Simulation summary

Within r2SCAN+D3(BJ), orthorhombic ScSbS₂F₂ (Pmn2₁, no. 31) (remark: without LO-TO splitting) is found to have a highest zone-center phonon frequency of 559 cm⁻¹. monoclinic GaAl₃P₃Sb (Cm, no. 8) (-3% [010] uniaxial strain) was studied in PBEsol (remark: doubtful: differences from other cells or methods may come from unequal k-meshes, smearings or other settings; without LO-TO splitting), where its highest zone-center phonon frequency equals 424 cm⁻¹. Within SCC-DFTB (tight binding), C (Fd-3m) (+1.5% shear strain between [110] and [001]) is found to have a theoretical smallest direct gap of 6.704 eV. When unstrained C (diamond, Fd-3m) is measured, the smallest direct gap is 7.0 eV (approximate, optical spectrum threshold). tetragonal Ga₄PAs₂Sb (P4̄m2, no. 115) was studied in PET-OMAD-S (machine-learned potential), where its bulk modulus equals 62 GPa. Within HSE12, rhombohedral Y₂CuTe (yttrium copper telluride) (R3m, no. 160) is found to have a theoretical band gap of 0.00 eV. Within MVS, trigonal HfW₂O₈ (hafnium tungsten oxide) (P3̄m1, no. 164) is found to have a theoretical band gap of 4.56 eV. orthorhombic In₃Ga₂AsBi₄ (Imm2, no. 44) was studied in PBEsol, where its density of states within about 0.2 eV of the Fermi level equals 0.115 states/eV per atom, its shear modulus (Hill average) equals 16.63 GPa, its Young's modulus (Hill average) equals 43.97 GPa, its Poisson's ratio (Hill average) equals 0.322, its longitudinal speed of sound in a polycrystal equals 3.021 km/s and its transverse speed of sound in a polycrystal equals 1.548 km/s. tetragonal La-In-Al compound LaIn₂Al₂ (I4/mmm, no. 139) was studied in vdW-DF3-opt2, where its formation energy equals -0.25 eV per atom. orthorhombic BaSrCaSiCl₂ (Imm2, no. 44) was studied in LDA (remark: doubtful: it includes the strain energy of another functional's geometry), where its energy of mixing from Ba2SrSiCl2 and SrCa2SiCl2 in the Immm structure equals 25.05 meV/atom. Within r2SCAN, cubic Nb-Ru-Au compound Nb₆RuAu (Pm3̄, no. 200) is found to have a lattice constant a of 5.179 Å, a density of 10.23 g/cm³ and a mean distance to the nearest neighbour of 2.625 Å. Within LC-ωPBE, Rb2Pt (Fm-3m) (on the lattice of Cs2Pt) is found to have a theoretical band gap of 5.88 eV. orthorhombic PNO₂F₆ (Cmmm, no. 65) (at p = 1 GPa) was studied in HSE06+D3, where its theoretical smallest direct gap equals 5.475 eV.